monoclinic K2ReCl2F4 (P2_1, no. 4) / r²SCAN / atomic volume 22.4 Å^3/atom